Computed values

CdZn₇Te₈ (R3m, no. 160), under biaxial strain of -1% in the (0001) plane / r2SCAN / calculated VBM–CBM gap 1.34 eV
TaW₂Nb₂ (I4/mmm, no. 139), using the TaW₂Mo₂ cell parameters / LDA / calculated VBM–CBM gap 0.00 eV
FeCo₂Ni₄Au (Pmm2, no. 25), using the FeCo₂Ni₄Cu cell parameters / vdW-DF2 / DOS near EF (about ±0.2 eV) 0.886 states/eV per atom / spin polarisation near the Fermi level -67.50 % / largest atomic spin magnetic moment 2.551 Bohr magnetons
HgMn₂SeTe₂ (P3m1, no. 156) / SevenNet-l3i5 (machine-learned potential) (remark: not the ground state) / min. optical phonon freq. at Γ (imag. as negative) 24.50 cm⁻¹
YInGa₂O₆ (R3, no. 146) / WC / volume per atom 11.6 Å^3/atom
VHfTaS₆ (P3m1, no. 156), ε = +2% along [1-100], all other strain components zero / PBE+D3(BJ) / calculated VBM–CBM gap 0.00 eV
PbB₂GeO₆ (R-3, no. 148) / PBE (remark: doubtful: it includes the strain energy of another functional's geometry) / enthalpy of formation -1.92 eV per atom
titanium orthosilicate (P-6m2, no. 187), ε = +1% along [11-20], all other strain components zero / LDA / E_strain 1.010 meV atom⁻¹ / uniaxial stress (tension positive) 1.581 GPa